DFT results

A (11-20)-oriented surface of hexagonal BaAuO2 (barium gold oxide) [P63/mmc] (thickness t = 4.2 Å) was studied in WC (remark: doubtful: a missing or small moment may come from starting with too little spin, or none), where its DOS within ~0.2 eV of E_F equals 1.694 states/eV per atom.

The neutral F vacancy (VF) (site 1 of 2) in monoclinic CsH4AlO2F4 [C2/c] (24-atom simulation cell) was studied in r2SCAN meta-GGA (remark: doubtful: a label or description may not fit the structure that was computed), where its computed widest band gap in the vicinity of the Fermi level equals 5.109 eV and its computed occupied-unoccupied gap equals 0.880 eV.

Within r2SCAN meta-GGA, LaYAg2O2 [Imma] is found to have a D_calc of 6.632 g/cc, an average distance from each atom to its closest neighbor of 2.469 angstrom, an a of 5.556 angstrom, a unit-cell edge length b of 5.606 angstrom, a unit-cell edge length c of 15.29 angstrom and an average distance between La and its 4 nearest neighbours of 2.363 angstrom.

An Ag-on-Au substitution (AgAu) (site 4 of 5) in tetragonal MgAu14Cu intermetallic [P4/mmm] (1/28 substitution) was studied in r2SCAN meta-GGA, where its substitution energy equals 0.05 eV.

A Sn-on-Pb substitution (SnPb) in galena (PbS) [Fm-3m] (dopant: Sn, 12.5%) was studied in HSE06 hybrid DFT (remark: doubtful), where its ΔV/V (per-atom volumes) equals -0.917 %.

monoclinic K2SrZn2S4 (potassium strontium zinc sulfide) [C2/m] was studied in DD-RSH-CAM, where its computed widest band gap in the vicinity of the Fermi level equals 4.343 eV and its computed occupied-unoccupied gap equals 4.343 eV.

Within DFT (PBEsol), a (10-11)-oriented surface of rhombohedral KNbO3 (potassium niobium oxide) [R-3] (thickness t = 9.1 Å) is found to have an E_surf of 0.42 J m-2.

Within r2SCAN meta-GGA, a neutral He interstitial (He_i) in trigonal TlMgO6I [P312] (pure-element reservoirs, 27-atom supercell) is found to have a defect formation enthalpy ΔH_f of 0.77 eV.

Within SevenNet-0 (machine-learned potential), a (11-20)-oriented surface of hexagonal ZrAuIn intermetallic [P63/mmc] (thickness t = 7.2 Å) is found to have an E_surf of 0.86 J m-2.

Within DFT (PBEsol), rhombohedral RbNbCl6 (rubidium niobium chloride) [R-3] is found to have a C44 of 6.10 GPa, a Hill-averaged Poisson ratio of 0.280, a polycrystalline longitudinal sound velocity of 2.375 km s⁻¹, a polycrystalline shear wave velocity of 1.312 km s⁻¹ and a Debye temperature (elastic) of 144.3 K.

A (100)-oriented surface of tetragonal Ni2HfGe2 (nickel hafnium germanide) [I4/mmm] (thickness t = 7.6 Å) was studied in HSE06 hybrid DFT (remark: doubtful: it includes the strain energy of another functional's geometry), where its E_surf equals 2.04 J m-2.

tetragonal Ta5W4Ru intermetallic [P4/mmm] was studied in DFT (PBEsol), where its computed bandgap equals 0.00 eV.

monoclinic Ga8P4AsNSb2 [Cm] was studied in r2SCAN meta-GGA, where its DOS within ~0.4 eV of E_F equals 0.086 states/eV per atom and its alloy formation enthalpy from the P3m1 parent compounds Ga4P2AsSb and Ga4P2NSb equals -5.551 meV atom⁻¹.

Within r2SCAN meta-GGA, the neutral As vacancy (VAs) (site 1 of 3) in monoclinic La4As3Se [P2/c] (32-atom simulation cell) is found to have an average nearest-neighbor outward relaxation at the defect site of 0.054 angstrom and a largest host-atom relaxation distance of 0.058 angstrom.

A (11-20)-oriented surface of rhombohedral NaHgF3 (sodium mercury fluoride) [R3c] (thickness t = 11.7 Å) was studied in DFT (PBEsol), where its ionization potential (IP) equals 7.18 eV.

Within HSE06 hybrid DFT, a Ge-on-Ga substitution (GeGa) (site 1 of 3) in monoclinic Ga3In3P5As [Pm] (1/6 substitution) (remark: doubtful) is found to have a computed widest band gap in the vicinity of the Fermi level of 0.330 eV.

trigonal ordered Hg0.25Zn0.75S0.25Te0.75 [P3m1] was studied in r2SCAN meta-GGA, where its volume equals 27.9 Å^3/atom.

Within HSE06 hybrid DFT, neutral antisite Sc on the Al sublattice (ScAl) in Al3Sc2Y3O12 garnet (pure-element reservoirs, 80-atom supercell) is found to have a defect formation enthalpy ΔH_f of -0.46 eV.

Within HSE06 hybrid DFT, monoclinic Ru2Rh3Pt2 intermetallic [C2/m] is found to have a ΔE_f of 0.01 eV atom⁻¹.

A (110)-oriented surface of orthorhombic Hf2InB2 (hafnium indium boride) [Cmmm] (thickness t = 9.1 Å) was studied in r²SCAN+SOC, where its E_surf equals 2.27 J m-2.

Within MACE-MPA-0 (machine-learned potential), a neutral O self-interstitial (O_i) in tetragonal CuBa4NaC2O10 [I-42m] (pure-element reservoirs, 36-atom supercell) is found to have a defect formation enthalpy ΔH_f of 0.75 eV.

hexagonal Sc6RuP2 (scandium ruthenium phosphide) [P-62m] was studied in MACE-MPA-0 (machine-learned potential) (remark: without LO-TO splitting), where its ω_max(Γ) equals 245 cm⁻¹.

The neutral Sc vacancy (VSc) in cubic ScCoCuSn intermetallic [F-43m] (32-atom simulation cell) was studied in r2SCAN meta-GGA, where its DOS within ~0.4 eV of E_F equals 0.746 states/eV per atom.

hexagonal Hf5Ge3 (hafnium germanide) [P63/mcm] was studied in HISS, where its DOS within ~0.4 eV of E_F equals 0.355 states/eV per atom.